Simulation summary

crystal & space group & system & theory & minimum anti-site pair energy [eV] \\
\hline
MgCu2-type GdAl₂ & - & elements: metals & r2SCAN meta-GGA & 3.75 \\
NiAs-type IrSn & P63/mmc & elements: metals & r2SCAN meta-GGA & 3.07 \\
intermetallic Y₃Cu₅ & Cmcm & elements: metals & DFT-LDA & 1.51 \\
manganese gallium aluminum carbide Mn₄GaAlC₂ & P6̄m2 & - & r2SCAN meta-GGA & 0.01 \\